Simulation summary

* wz-GaN:Li,Zr with 8.33% Li and 16.7% Zr as percentages of all cation sites, 0 GPa, Ga36Zr8Li4N48 quasirandom supercell, single configuration: PBEsol (remark: the same calculation in r2SCAN+rVV10 missed its lab check) in-plane optical dielectric constant (perpendicular to c) 6.38, ε∞ (E ∥ c) 6.57
* wurtzite ZnO:Sc with 12.5% cation-site substitution and 6.25% of cation sites vacant for charge compensation, 0 GPa, Zn39Sc6O48 quasirandom supercell, single configuration: r2SCAN+rVV10 (remark: this method missed its lab check) in-plane optical dielectric constant (perpendicular to c) 4.05, ε∞ (E ∥ c) 4.10
* wz-GaN:Ca,Si with 16.7% Ca and 16.7% Si as percentages of all cation sites, film orientation (0001), 0% biaxial strain, Ga32Ca8Si8N48 simulation cell, one quasi-random structure: r2SCAN+rVV10 (remark: this method missed its lab check) in-plane optical dielectric constant (perpendicular to c) 5.34, ε∞ (E ∥ c) 5.43
* wz-GaN:Be,Hf with 8.33% Be and 8.33% Hf as percentages of all cation sites, 0 GPa, Ga40Be4Hf4N48 quasirandom supercell, single configuration: HSE06 (remark: the same calculation in r2SCAN+rVV10 missed its lab check) in-plane optical dielectric constant (perpendicular to c) 5.24, ε∞ (E ∥ c) 5.41
* wz-GaN:Be,Ge with 16.7% Be and 16.7% Ge as percentages of all cation sites, 0 GPa, Ga32Be8Ge8N48 quasirandom supercell, single configuration: r2SCAN+rVV10 (remark: this method missed its lab check) in-plane optical dielectric constant (perpendicular to c) 5.31, ε∞ (E ∥ c) 5.50
* wz-GaN:Li,Ti with 8.33% Li and 16.7% Ti as percentages of all cation sites, 0 GPa, Ga36Ti8Li4N48 quasirandom supercell, single configuration: HSE06 (remark: the same calculation in r2SCAN+rVV10 missed its lab check) in-plane optical dielectric constant (perpendicular to c) 5.47, ε∞ (E ∥ c) 5.63
* wurtzite Zn0.67Mg0.33O:Sc with 12.5% cation-site substitution and 6.25% of cation sites vacant for charge compensation, 0 GPa, Zn23Mg16Sc6O48 quasirandom supercell, single configuration: HSE06 (remark: the same calculation in r2SCAN+rVV10 missed its lab check) in-plane optical dielectric constant (perpendicular to c) 3.24, ε∞ (E ∥ c) 3.29
* wz-GaN:Be,Ge with 25% Be and 25% Ge as percentages of all cation sites, 0 GPa, Ga24Be12Ge12N48 quasirandom supercell, single configuration: LDA (remark: the same calculation in r2SCAN+rVV10 missed its lab check) in-plane optical dielectric constant (perpendicular to c) 5.58, ε∞ (E ∥ c) 5.76